Computed values

Ba4TiSn3O12 (Im-3m) was studied in DFT (PBEsol), where its calculated bandgap energy equals 1.88 eV.
Within DFT (PBEsol), the (010) surface of Ga2AlAs3 (Imm2) (18.1 Å film) is found to have a calculated minimum direct band gap of 1.173 eV.
an Al2ZrSrGe2(010) slab (Imm2) (6.4 Å thick) was studied in DFT (PBE), where its surface energy equals 0.83 J/m^2.
Within DFT (PBE), a m-zirconium dioxide(001) slab (5.3 Å thick) is found to have a surface energy of 1.04 J/m^2. Experiment gives ZrO2 (monoclinic, P21/c) a mean surface energy of 1.9 J/m² (surface enthalpy, derived from experimental data).
Within DFT (PBEsol), the (010) surface of monoclinic NaOH (P21/m) (10.1 Å film) is found to have an E_vac − E_VBM of 4.10 eV.
Within DFT (PBEsol), the (111) surface of NiAs2 (Fm-3m) (10.0 Å film) is found to have a vacuum work function of 4.81 eV.
Ga3AlP2As2 (Pm) was studied in DFT (PBEsol), where its mean bond length at the Al site for 4-fold coordination equals 2.395 Å and its mean bond length at the Ga site for 4-fold coordination equals 2.409 Å.
a calcium orthoplumbate(010) slab (Pbam) (9.7 Å thick) was studied in SevenNet-0 (machine-learned potential), where its surface energy equals 0.96 J/m^2.